Compound, Symmetry, Case, Method, Minimum optical phonon frequency ω_min at the Γ point (imaginary modes negative) [cm-1]
Ni3Ti2ZrSi3, P3m1, "biaxial ε∥ = -1.5%, (0001) plane", DFT (PBEsol), 124.6